Simulation summary

Formula	Symmetry	Theory	Electron-phonon coupling constant λ (r2SCAN)
As6 Rh7 Sc4	Im-3m	linear response in r2SCAN	0.45